{"formula": "amorphous InGaZnO4 of low density (5.53 g/cm³)", "case": "O atom (bonded to 1 In, 1 Ga and 1 Zn; to 1 In, 1 Ga and 2 Zn without the defect; 2.24 Å from the defect) at interstitial H (charge +1; as a hydroxyl; nearest metals Zn at 2.4 Å, In at 2.6 Å, In at 2.7 Å, Ga at 2.9 Å and In at 3.4 Å)", "xc": "r2SCAN", "remark": "such values missed their lab check; a learned potential made the glass; includes a lasting rearrangement of the glass", "quadrupole coupling C_Q of ¹⁷O [MHz]": -4.36, "field-gradient asymmetry η": 0.73}